CaAgSn2S4 (P2/m) was studied in r²SCAN, where its reflectance at a wavelength of 450 nm equals 28 %, its reflectance at a wavelength of 550 nm equals 29 %, its reflectance at a wavelength of 633 nm equals 32 % and its reflectance at a wavelength of 650 nm equals 33 %. KAlH4P4O14 (P-1) was studied in r²SCAN+rVV10, where its n(P 3p) per atom summed over filled states equals 1.1, its band center ε_3p − E_VBM of occupied P states equals -5.45 eV, its n(O 2p) per atom summed over filled states equals 5.0 and its band center ε_2p − E_VBM of occupied O states equals -2.88 eV. BiCuS2 (Pnma) was studied in r²SCAN+rVV10, where its calculated logarithmic volume derivative of the minimum direct bandgap equals -1.67 eV and its inverse volume compressibility equals 60.8 GPa. VCrB3 (Cmcm) was studied in r²SCAN, where its fractional change in magnetic moment per fractional change in volume equals 6.24 and its inverse volume compressibility equals 255 GPa. Within r²SCAN, NiCu2 (C2/m) is found to have a volume of 11.1 Å³ per atom. Within r²SCAN+rVV10, K2YGaI6 (R3) is found to have a mean net atomic charge of K from Bader analysis of 0.85 e, a mean net atomic charge of Y from Bader analysis of 1.98 e, a mean net atomic charge of Ga from Bader analysis of 0.59 e and a mean net atomic charge of I from Bader analysis of -0.71 e. Ba2YZrO6 (Fm-3m) was studied in r²SCAN, where its magnetic moment equals 0.10 μB/atom. Sr2CaAl2P4 (C2/m) was studied in r²SCAN, where its electron mass parallel to the b-axis equals 0.15 m_0, its electron effective mass m_e* at 8° from the (001) normal equals 0.70 m_0 and its electron m* at 8° relative to the a axis equals 1.3 m_0. Within r²SCAN, ZrW2Fe9 (R-3m) is found to have a DOS at the Fermi level of 0.56 per eV per atom. Within r²SCAN+rVV10, K3MnZr2Te6 (C2/m) is found to have a magnetic moment of 0.00 μB/atom. Within r²SCAN, Y5Ni2Sn (I4/mcm) is found to have a formation energy of -0.46 eV atom⁻¹. cobalt pentlandite (Co9S8) was studied in r²SCAN, where its abs. cross section per particle volume (small sphere in water, 400–700 nm) equals 13 μm²/μm³ and its abs. cross section per particle volume (small sphere in water, 700–1350 nm) equals 4.3 μm²/μm³. Within r²SCAN, Ba2Pt6SnGe (C2/m) is found to have a plasma energy of 3.31 eV, an rms Fermi velocity ⟨v_F²⟩^(1/2) of 6.12 ×10⁵ m/s, a ρ·λ of 28.5 ×10⁻¹⁶ Ω m², a lowest Drude plasma frequency of 2.76 eV, a largest principal plasma frequency of 3.80 eV and a best-axis ρλ of 22.6 ×10⁻¹⁶ Ω m². LaPSe4 (P21/m) was studied in r²SCAN+rVV10 shifted to the HSE06 gap, where its calculated offset of the absorption onset above the band gap equals 0.48 eV, its direct optical absorption onset E_onset at 10 μm⁻¹ equals 3.09 eV, its α at 589 nm (direct transitions only) equals 0.00 per μm and its limiting efficiency of a 0.5-micrometre-thick solar cell based on the direct absorption spectrum equals 12.1 %. Within r²SCAN, Sr2Pt7O18 (P-1) is found to have an elastic constant C11 of 253 GPa, an elastic constant C12 of 96.0 GPa, an elastic constant C13 of 96.7 GPa, an elastic constant C22 of 265 GPa, an elastic constant C23 of 103 GPa and an elastic constant C33 of 193 GPa. Cs2AcPu2O7 (I4/mmm) was studied in r²SCAN+U, where its hull distance equals 39 meV atom⁻¹ and its mass per unit volume equals 7.95 g/cc.